{"compound": "intermetallic LaAg2Sn2", "space_group": "P4/nmm", "system": "In dopant on a Sn site (4-fold site), with 12.5% indium", "method": "PBEsol", "density of states within about 0.4 eV of the Fermi energy [states/eV per atom]": 0.407}
{"compound": "intermetallic La2Pd2Bi", "space_group": "P4/mbm", "system": "neutral Bi on the Pd site, supercell size: 30 atoms", "method": "mBEEF", "density of states within about 0.4 eV of the Fermi energy [states/eV per atom]": 0.566}
{"compound": "Zr2Ni2P3 (zirconium nickel phosphide)", "space_group": "P-1", "method": "HSE12s", "density of states within about 0.4 eV of the Fermi energy [states/eV per atom]": 0.293}
{"compound": "Ti2AlC (titanium aluminum carbide)", "space_group": "R-3m", "system": "neutral C vacancy, supercell size: 28 atoms", "method": "r2SCAN", "density of states within about 0.4 eV of the Fermi energy [states/eV per atom]": 0.524}
{"compound": "LiNi2P2 (lithium nickel phosphide)", "space_group": "I4/mmm", "system": "Mg dopant on a Li site, 1/5 substitution", "method": "HSE06", "density of states within about 0.4 eV of the Fermi energy [states/eV per atom]": 0.359}
{"compound": "AgGa6Sn", "space_group": "P4/mmm", "method": "PBEsol", "density of states within about 0.4 eV of the Fermi energy [states/eV per atom]": 0.369}
{"compound": "tetragonal Pt3Al", "space_group": "P4/mbm", "system": "Ag dopant on an Al site, 1/8 substitution", "method": "r2SCAN+SOC", "density of states within about 0.4 eV of the Fermi energy [states/eV per atom]": 0.596}
{"compound": "Y10Ga3As3 (yttrium gallium arsenide)", "space_group": "P-62m", "system": "Hf dopant on an Y site (8-fold site), with 5% hafnium", "method": "SCAN+rVV10", "density of states within about 0.4 eV of the Fermi energy [states/eV per atom]": 0.657}
{"compound": "Ni6Cu7Al", "space_group": "Amm2", "system": "Zn substituting for Ni (site 1 of 6), 16.7% Zn", "method": "r2SCAN+rVV10", "density of states within about 0.4 eV of the Fermi energy [states/eV per atom]": 0.699, "near-EF spin polarization [%]": -40.41, "net magnetic moment of the simulation cell (spin only) [μB]": 1.892, "largest on-site spin moment [μB]": 0.554}
{"compound": "V2Co3NiSi6 (vanadium cobalt nickel silicide)", "space_group": "R3m", "system": "neutral vanadium on the Si site (site 6 of 6), supercell size: 36 atoms", "method": "BEEF-vdW", "density of states within about 0.4 eV of the Fermi energy [states/eV per atom]": 0.563}
{"compound": "MoSi2-type Ti2Pd", "space_group": "I4/mmm", "system": "W substituting for Ti, 1 in 18", "method": "r2SCAN", "density of states within about 0.4 eV of the Fermi energy [states/eV per atom]": 0.749}
{"compound": "intermetallic Sr5Ga2Bi", "space_group": "Fmmm", "method": "r2SCAN", "density of states within about 0.4 eV of the Fermi energy [states/eV per atom]": 0.800}
{"compound": "intermetallic La4PdAg3", "space_group": "Pmm2", "system": "neutral Ag vacancy (site 1 of 3), supercell size: 32 atoms", "method": "PBEsol", "density of states within about 0.4 eV of the Fermi energy [states/eV per atom]": 1.040}
{"compound": "intermetallic CaZnIn", "space_group": "P31m", "system": "Ga dopant on a Zn site, 1/9 substitution", "method": "LDA", "density of states within about 0.4 eV of the Fermi energy [states/eV per atom]": 0.550}
{"compound": "intermetallic TaIrCo", "space_group": "P63/mmc", "method": "r2SCAN+rVV10", "density of states within about 0.4 eV of the Fermi energy [states/eV per atom]": 0.634}
{"compound": "Sc2Ni3Si", "space_group": "P63/mmc", "method": "HSE06", "density of states within about 0.4 eV of the Fermi energy [states/eV per atom]": 0.341}
{"compound": "hexagonal Cr2N", "system": "As dopant on a N site (site 1 of 2), with 16.7% arsenic", "method": "r2SCAN+rVV10", "density of states within about 0.4 eV of the Fermi energy [states/eV per atom]": 0.905}
{"compound": "Nb2WCN2", "space_group": "P-6m2", "system": "neutral Nb vacancy, supercell size: 24 atoms", "method": "r2SCAN", "density of states within about 0.4 eV of the Fermi energy [states/eV per atom]": 0.208}
{"compound": "Pt2S2SeTe", "space_group": "P2/m", "method": "r2SCAN", "density of states within about 0.4 eV of the Fermi energy [states/eV per atom]": 0.190}
{"compound": "Zr3Ti3Ta2N2 (zirconium titanium tantalum nitride)", "space_group": "Fmmm", "method": "HSEsol", "density of states within about 0.4 eV of the Fermi energy [states/eV per atom]": 0.518}
{"compound": "intermetallic MgCu2In", "space_group": "P63/mmc", "system": "neutral Mg on the Cu site, supercell size: 32 atoms", "method": "r2SCAN+SOC", "density of states within about 0.4 eV of the Fermi energy [states/eV per atom]": 0.270}
{"compound": "Hf3TiSe6Te2", "space_group": "P2/m", "method": "rev-vdW-DF2", "density of states within about 0.4 eV of the Fermi energy [states/eV per atom]": 0.333}
{"compound": "intermetallic Hf6FeNi", "space_group": "C2/m", "system": "neutral Fe vacancy, supercell size: 32 atoms", "method": "HSE06", "density of states within about 0.4 eV of the Fermi energy [states/eV per atom]": 0.831}
{"compound": "intermetallic Y6RhIn2", "space_group": "P-62m", "system": "neutral Y on the In site, supercell size: 27 atoms", "method": "LDA", "density of states within about 0.4 eV of the Fermi energy [states/eV per atom]": 1.335}